Computed values

O-deficient site (V_O) with 2 F added, close to the a-SiO2/a-InGaZnO4 interface, 3.3 Å into the amorphous InGaZnO4 from interface 1; HISS (remark: one site in one model; includes a wider rearrangement of the stack; a lower structure may be missing; not checked against measurements); −ΔE for the capture of 2 free F atoms, EF at the VBM of a-InGaZnO4: 2.46 eV; EB (positive = exothermic binding) from 2 atomic F, midgap EF in a-InGaZnO4: 6.01 eV
S vacancy with added 2 F near the interface of amorphous SiO2 on monolayer MoS2, 1.5 Å into the monolayer MoS2 from interface 1; HSE06+D3(BJ) (remark: one site in one model; the defect moves or rebonds away from this site; includes a wider rearrangement of the stack; not checked against measurements); binding energy (positive if bound) relative to 2 free F atoms (Fermi level at mid-gap of monolayer MoS2): 7.14 eV
O-deficient site (V_O) with 2 F added, close to the a-Al2O3/a-InGaZnO4 interface, 1.2 Å into the amorphous Al2O3 from interface 1; r²SCAN (remark: one site in one model; includes a wider rearrangement of the stack; a lower structure may be missing; not checked against measurements); −ΔE for the capture of 2 free F atoms, EF at the VBM of a-InGaZnO4: 5.09 eV; EB (positive = exothermic binding) from 2 atomic F, midgap EF in a-InGaZnO4: 6.60 eV; energy required to remove 2 F as free atoms, with EF at the CBM of amorphous InGaZnO4: 8.11 eV
O-deficient site (V_O) with 2 F added, close to the a-Al2O3/a-In3GaZn2O8 interface, 0.4 Å into the amorphous Al2O3 from interface 1; HSE (remark: one site in one model; not checked against measurements); passivation energy gain relative to 2 free F atoms (positive = bound), for charge 0 both with and without the added atoms: 11.20 eV
an O vacancy with added 2 F near the interface of amorphous HfO2 on amorphous InGaZn4O7, 0.9 Å into the amorphous InGaZn4O7 from interface 2; r²SCAN (remark: one site in one model; a nearby site is lower; a lower state of another sort isn't counted; a lower structure may be missing; not checked against measurements); −ΔE for the capture of 2 free F atoms, EF at the VBM of a-InGaZn4O7: 8.36 eV
an O vacancy with added 2 F near the interface of amorphous HfO2 on amorphous In3GaZn2O8, 0.5 Å into the amorphous In3GaZn2O8 from interface 1; r²SCAN (remark: one site in one model; a lower structure may be missing; not checked against measurements); −ΔE for the capture of 2 free F atoms, EF at the VBM of a-In3GaZn2O8: 8.39 eV; EB (positive = exothermic binding) from 2 atomic F, midgap EF in a-In3GaZn2O8: 9.57 eV
O-deficient site (V_O) with 2 F added, close to the a-HfO2/a-InGa3Zn2O8 interface, 0.1 Å into the amorphous HfO2 from interface 2; HSE (remark: one site in one model; not checked against measurements); passivation energy gain relative to 2 free F atoms (positive = bound), for charge 0 both with and without the added atoms: 9.70 eV
O-deficient site (V_O) with 2 F added, close to the a-Al2O3/a-InGaZn4O7 interface, 0.4 Å into the amorphous Al2O3 from interface 2; HISS (remark: one site in one model; not checked against measurements); passivation energy gain relative to 2 free F atoms (positive = bound), for charge 0 both with and without the added atoms: 10.92 eV
O vacancy with added 2 F near the interface of SiO2 on Si(001) (model 2), 0.2 Å into the amorphous SiO2 from interface 1; r²SCAN (remark: one site in one model; not checked against measurements); passivation energy gain relative to 2 free F atoms (positive = bound), for charge 0 both with and without the added atoms: 10.62 eV; binding energy (positive if bound) relative to 2 free F atoms (Fermi level at the VBM of Si): 10.62 eV; binding energy (positive if bound) relative to 2 free F atoms (Fermi level at mid-gap of Si): 10.62 eV; binding energy (positive if bound) relative to 2 free F atoms (Fermi level at the CBM of Si): 10.62 eV
an O vacancy with added 2 F near the interface of amorphous Al2O3 on bixbyite In2O3(001), 5.2 Å into the amorphous Al2O3 from interface 1; HSE (remark: one site in one model; a nearby site is lower; a lower state of another sort isn't counted; a lower structure may be missing; not checked against measurements); binding energy (positive if bound) relative to 2 free F atoms (Fermi level at the VBM of bixbyite In2O3): 5.25 eV; binding energy (positive if bound) relative to 2 free F atoms (Fermi level at mid-gap of bixbyite In2O3): 7.85 eV
an O vacancy with added 2 F near the interface of orthorhombic Hf0.5Zr0.5O2(100) on amorphous SiO2, 0.7 Å into the orthorhombic Hf0.5Zr0.5O2 from interface 1; HSE (remark: one site in one model; not checked against measurements); passivation energy gain relative to 2 free F atoms (positive = bound), for charge 0 both with and without the added atoms: 11.43 eV; binding energy (positive if bound) relative to 2 free F atoms (Fermi level at the VBM of orthorhombic Hf0.5Zr0.5O2): 2.12 eV; binding energy (positive if bound) relative to 2 free F atoms (Fermi level at mid-gap of orthorhombic Hf0.5Zr0.5O2): 7.69 eV; binding energy (positive if bound) relative to 2 free F atoms (Fermi level at the CBM of orthorhombic Hf0.5Zr0.5O2): 11.43 eV
a regular C-C bond with added 2 F near the interface of SiO2 on the polar faces of 4H-SiC (model 4), 1.1 Å into the 4H-SiC from interface 1, the Si face, (0001), of 4H-SiC against SiO2; r²SCAN (remark: one site in one model; the passivant doesn't stay bonded at the defect; not checked against measurements); binding energy (positive if bound) relative to 2 free F atoms (Fermi level at the CBM of 4H-SiC): 7.66 eV